amorphous Al2O3 film on amorphous InGaZnO4, Ga atom (bonded to 4 O at 1.80 to 2.01 Å and 1 F at 2.04 Å; bonded to the added F; 5.3 Å into the amorphous InGaZnO4 from the interface) at an O vacancy with added F (charge +1; 6.3 Å into the amorphous InGaZnO4 from the interface) in a stack
functional: DFT-HSE06
remark: one small model of the interface
IAO atomic charge of gallium in the electronic ground state: 1.08 e

Al2O3 on cation-terminated In0.5Ga0.5As(001), Ga atom (bonded to 1 O at 1.83 Å and 2 As at 2.45 to 2.47 Å; 3.2 Å from the defect's centre; 0.6 Å into the In0.5Ga0.5As from the interface) at an O vacancy (charge +2; 0.8 Å into the amorphous Al2O3 from the interface) in a stack
functional: DFT-HSE06
remark: one small model of the interface; the alloy is an ordered stand-in; atoms move off their sites
IAO atomic charge of gallium in the electronic ground state: 0.61 e